DFT results

crystal & space group & theory & result \\
\hline
half-Heusler LiAlSn & F-43m & r2SCAN & electron DOS mass m_de 0.91 m0; conduction band effective density of states N_c at 300 K 2.2e+19 cm^-3; energy separation between the two lowest conduction bands 0.26 eV; hole effective mass m_p* 0.16 m0; hole DOS mass m_dh 0.74 m0; 300 K effective density of valence-band states N_V 1.6e+19 cm^-3 \\
PdAu2Bi & Pmmn & r2SCAN & Bi 6p electron count per atom (filled states) 3.1; occupied Bi 6p band center relative to the Fermi level -3.53 eV \\
SmBi2O4Br & P4/mmm & r2SCAN & O quadrupolar coupling constant C_Q (absolute value) 4.41 MHz; highest zero-field quadrupole resonance frequency of the O nuclei 1.19 MHz; EFG V_zz (Br) 2.56 ×10²¹ V/m²; EFG asymmetry parameter η at the Br site 0.00; Br quadrupolar coupling constant C_Q (absolute value) 19.1 MHz; highest zero-field quadrupole resonance frequency of the Br nuclei 9.57 MHz \\
ScSe2 & C2/m & r2SCAN & energy separation ΔE to the next valence band 0.06 eV \\
YRh4ZnGa2 & P4/mmm & r2SCAN & Ga 4s electron count per atom (filled states) 1.1; occupied Ga 4s band center relative to the Fermi level -7.19 eV; Ga 4p electron count per atom (filled states) 2.2; occupied Ga 4p band center relative to the Fermi level -3.55 eV \\
La2Rh3Ga5 & Ibam & r2SCAN & volume per atom 18.9 A^3/atom \\
Y3SBr7 & P3m1 & r²SCAN+rVV10 & m_e* 1.40 m0 \\
La4CoTe2 & I4/mmm & r²SCAN+rVV10 & net magnetization 0.00 μ_B/atom \\